Simulation summary

HSE06-D3(BJ)//r2SCAN+rVV10 gives the etch step *NH + HI(g) → I (on 1 Al) + *NH-H (HI splitting its H-I bond) on AlN(10-10), with one F on each top Al and one H on each top N (0.93 nm² cell) (remark: not checked against measurements) an adsorption energy E_ads before reaction (negative = exothermic) of -0.51 eV and a relative energy of the product (separated reactants = 0) of 1.67 eV.